First-principles data

compound  case  functional  remark  ΔE_B(Zn 2p3/2) relative to the substrate line [eV]
bare wurtzite ZnO(10-10)  surface Zn atom (bonded to 3 O, and to O of the adsorbate; 0.1 Å above the adsorbate-free surface's top heavy atom) beside the adsorbed product of the step MeOH → OMe* + H* (MeOH dissociates at a bond to H), coverage 0.75 per nm²  PBEsol ΔSCF on r²SCAN+rVV10 geometries  the product may have lower forms  0.09